Calculated properties

Pt2In3 (P-3m1), Ag substituting for Pt, 16.7% Ag by r2SCAN -> density of states N(E) averaged over approximately E_F ± 0.4 eV 0.243 states/eV per atom
Zn₃CdS₄ (Pm, No. 6) by r2SCAN -> harmonic average of the effective mass of holes over crystal directions 0.490 mₑ, mixing energy relative to CdS and ZnS in the R3m structure 19.37 meV per atom
PtPdNi3 (C2/m) by optB86b-vdW -> density of states N(E) averaged over approximately E_F ± 0.4 eV 1.505 states/eV per atom, spin polarization ratio near the Fermi energy -51.95 %, highest spin magnetic moment among all atomic sites 0.771 Bohr magnetons
Pt9NiSi5 (I-4m2), neutral H interstitial, 30-atom cell by PBEsol -> maximum host-atom displacement 0.109 Å
Mg3La2Pd2 (C2/m), (100) surface, 14.4 Å film by r2SCAN+SOC (remark: doubtful: it includes the strain energy of another functional's geometry) -> surface energy γ 1.0 J/m²
CoSi (P2₁/c, No. 14), (0 0 1) facet, film thickness 9.0 Å by PBEsol -> workfunction 4.7 eV [experiment: CoSi (P213): work function 4.87 eV (polycrystal)]
L12 TiRh₃, (1 1 1) facet, film thickness 6.6 Å by optB88-vdW (remark: doubtful: it includes the strain energy of another functional's geometry) -> surface energy γ 2.5 J/m²
PbO₂, (110)-oriented film, around 9 Å in thickness by HSE06 -> calculated lowest direct band-gap energy E_dir 1.446 eV
AuHS (Aem2), sheet, 1 layer by LDA (remark: doubtful: it includes the strain energy of another functional's geometry) -> formation energy from the elements -0.1 eV/atom
Ir₄Pt₅ (I4/mmm, No. 139), (1 0 0) facet, film thickness 12.4 Å by r2SCAN -> density of states N(E) averaged over approximately E_F ± 0.2 eV 1.509 states/eV per atom
HfPdSb (Pnma), Bi substituting for Sb, 1 in 8 by LDA -> density of states N(E) averaged over approximately E_F ± 0.4 eV 0.433 states/eV per atom
Ni₂SnTe₂ (P6₃/mmc, No. 194), nanosheet, 3-layer-thick film by r2SCAN+D3(BJ) -> nearest-neighbor distance averaged over all atoms 2.545 Å, z_max − z_min of the atomic positions 21.14 Å, mean interlayer spacing ⟨d⟩ 7.981 Å